{"formula": "CuAl3", "sg": "C2/m", "xc": "DFT (PBEsol)", "bulk elastic modulus [GPa]": 100}
{"formula": "ScRh6C2S2", "sg": "Pm", "case": "+2% biaxial strain in the (100) plane", "xc": "PET-OMat-S (machine-learned potential)", "E_strained − E_unstrained [meV per atom]": 5.207, "mean in-plane stress σ_∥ (positive = tensile) [GPa]": 3.062}
{"formula": "A-type La2O3", "case": "ε_[1-100] = -2%, uniaxial", "experiment": "unstrained La2O3 (P-3m1): band gap 5.4 eV", "xc": "DFT (PBE)", "calculated bandgap [eV]": 3.79}
{"formula": "CuNi3", "sg": "I4/mmm", "case": "ε_[110] = +3%, uniaxial", "xc": "DFT (PBE)", "density of states within about 0.2 eV of the Fermi energy [states/eV per atom]": 1.231, "⟨v_F⟩ [10⁵ m/s]": 2.093, "spin polarization P close to the Fermi level [%]": -68.13, "max. atomic spin moment m_s [μ_B]": 0.567, "E_strained − E_unstrained [meV per atom]": 5.521, "uniaxial stress (tension positive) [GPa]": 5.018}